DFT results

At the r2SCAN level, Zr-doped Rh Σ5 (310)[001] symmetric tilt grain boundary (fcc) (solute on the Rh site 1.8 Å away from the interface plane, boundary area of 0.91 nm² per solute atom) (remark: this method missed its lab check) shows an E_seg relative to a substitutional site in bulk Rh (negative if bound) of -0.05 eV.